Computed values

LaPd$_{7}$Cu$_{5}$ (No. 44); r²SCAN; 450 nm reflectance: 52 %; 550 nm reflectance: 54 %; 633 nm reflectance: 57 %; 650 nm reflectance: 57 %
PbMnO$_{3}$ (lead manganite) (No. 221); r2SCAN+U; 450 nm reflectance: 16 %; 550 nm reflectance: 16 %; 633 nm reflectance: 14 %; 650 nm reflectance: 13 %
La$_{2}$RhP (No. 38); r²SCAN; 450 nm reflectance: 46 %; 550 nm reflectance: 45 %; 633 nm reflectance: 48 %; 650 nm reflectance: 48 %
La3In2Ga (P-3m1); r²SCAN; 450 nm reflectance: 58 %; 550 nm reflectance: 63 %; 633 nm reflectance: 58 %; 650 nm reflectance: 58 %
Y$_{2}$AgZn$_{16}$ (No. 160); r²SCAN; 450 nm reflectance: 64 %; 550 nm reflectance: 57 %; 633 nm reflectance: 55 %; 650 nm reflectance: 56 %
La$_{3}$YO (No. 221); r2SCAN+rVV10; 450 nm reflectance: 63 %; 550 nm reflectance: 69 %; 633 nm reflectance: 72 %; 650 nm reflectance: 71 %
ordered SrIn$_{1.5}$Ga$_{2.5}$ (No. 115); r²SCAN; 450 nm reflectance: 62 %; 550 nm reflectance: 58 %; 633 nm reflectance: 61 %; 650 nm reflectance: 61 %
TlCuSbSe$_{3}$ (No. 11); r2SCAN+rVV10; 450 nm reflectance: 44 %; 550 nm reflectance: 40 %; 633 nm reflectance: 39 %; 650 nm reflectance: 38 %
CoIr$_{2}$Ga$_{4}$ (No. 166); r²SCAN; 450 nm reflectance: 49 %; 550 nm reflectance: 52 %; 633 nm reflectance: 56 %; 650 nm reflectance: 58 %
Sr$_{2}$MgPt (No. 63); r²SCAN; 450 nm reflectance: 46 %; 550 nm reflectance: 51 %; 633 nm reflectance: 61 %; 650 nm reflectance: 61 %
In2Ta3Te6 (R32); r2SCAN+rVV10; 450 nm reflectance: 41 %; 550 nm reflectance: 40 %; 633 nm reflectance: 41 %; 650 nm reflectance: 41 %
Ca$_{3}$Ga$_{4}$Ge$_{4}$ (No. 12); r²SCAN; 450 nm reflectance: 53 %; 550 nm reflectance: 50 %; 633 nm reflectance: 51 %; 650 nm reflectance: 51 %
HfTi$_{2}$Se (No. 63); r²SCAN; 450 nm reflectance: 48 %; 550 nm reflectance: 51 %; 633 nm reflectance: 53 %; 650 nm reflectance: 53 %
CoIr$_{3}$ (No. 25); r²SCAN; 450 nm reflectance: 68 %; 550 nm reflectance: 69 %; 633 nm reflectance: 70 %; 650 nm reflectance: 70 %
In2Hf3Se6 (C2/m); r2SCAN+rVV10; 450 nm reflectance: 38 %; 550 nm reflectance: 36 %; 633 nm reflectance: 29 %; 650 nm reflectance: 28 %
WCr$_{4}$Ga (No. 216); r²SCAN; 450 nm reflectance: 62 %; 550 nm reflectance: 60 %; 633 nm reflectance: 62 %; 650 nm reflectance: 65 %
La$_{3}$Cu$_{9}$In$_{2}$ (No. 71); r²SCAN; 450 nm reflectance: 52 %; 550 nm reflectance: 60 %; 633 nm reflectance: 63 %; 650 nm reflectance: 63 %
CaMg$_{2}$Pt (No. 63); r²SCAN; 450 nm reflectance: 58 %; 550 nm reflectance: 64 %; 633 nm reflectance: 69 %; 650 nm reflectance: 70 %
Pt$_{6}$CuAl$_{5}$ (No. 71); r²SCAN; 450 nm reflectance: 49 %; 550 nm reflectance: 42 %; 633 nm reflectance: 49 %; 650 nm reflectance: 51 %
Sr2Au3Ga4Sb (P-4m2); r²SCAN; 450 nm reflectance: 56 %; 550 nm reflectance: 54 %; 633 nm reflectance: 58 %; 650 nm reflectance: 58 %
Sc3PdSi3 (C2/m); r²SCAN; 450 nm reflectance: 45 %; 550 nm reflectance: 46 %; 633 nm reflectance: 47 %; 650 nm reflectance: 47 %
SrNbIr (No. 129); r²SCAN; 450 nm reflectance: 36 %; 550 nm reflectance: 36 %; 633 nm reflectance: 42 %; 650 nm reflectance: 42 %
LaNiPtSn$_{2}$ (No. 129); r²SCAN; 450 nm reflectance: 38 %; 550 nm reflectance: 48 %; 633 nm reflectance: 54 %; 650 nm reflectance: 54 %
Sc3Pd4P4 (Immm); r²SCAN; 450 nm reflectance: 45 %; 550 nm reflectance: 46 %; 633 nm reflectance: 47 %; 650 nm reflectance: 46 %